* BaSrCa2Bi2S (Fmm2, #42): PBE0 (remark: doubtful: it includes the strain energy of another functional's geometry) ΔH_mix relative to Sr2Ca2Bi2S (I4/mmm) and Ba2Ca2Bi2S (I4/mmm) 1.564 meV per atom